formula & symmetry & case & functional & remark & migration volume ΔV$_{m}$ = ∂E$_{m}$/∂P [Å^3] & minimum ∂E$_{m}$/∂ε$_{biax}$ over orientations, (001) plane, tensile strain positive [meV/%] & dE_m/dε for in-plane biaxial strain, (001) plane (ε > 0 in tension, max. over orientations) [meV/%] & min. dE_m/dε over orientations (uniaxial stress ∥ [110], tensile ε > 0) [meV/%] & max. dE_m/dε over orientations (uniaxial stress ∥ [110], tensile ε > 0) [meV/%] \\
\hline
zinc-blende GaAs & F$\bar{4}$3m & interstitial vanadium diffusion, path: the lowest for long-range travel, charge +2 & PBEsol & the same calculation in r2SCAN missed its lab check & 11.2 & -53 & -53 & -32 & -20 \\